Calculated properties

| Compound | Symmetry | Functional | Lowest optical phonon at the zone centre (negative if imaginary) [cm⁻¹] |
|---|---|---|---|
| ordered W0.5Mo0.5Se2 | No. 59 | GFN1-xTB (tight binding) | 20.85 |